[PBEsol] (1 0 0)-oriented CaYSe2F surface (space group P4/nmm, #129), 5.9 Å thick film (remark: doubtful: the cell's symmetry or starting geometry may have kept it from a lower structure): surface energy = 0.9 J/m2